Computed values

[B3LYP-D4/C-PCM with 12 explicit outer waters] [Pt(CH3N5)(OH)(H2O)2]+ in water, square planar, singlet, ligand bound by 1 ring N, protonated at ring N; ligand, in any protonation state: 5-aminotetrazolate: mean bond length from Pt to the ligand's ring N = 2.011 Å, mean bond length from Pt to hydroxide = 2.009 Å, mean bond length from Pt to water = 2.068 Å, number of hydrogen bonds donated to the outer waters = 6, number of hydrogen bonds accepted from the outer waters = 4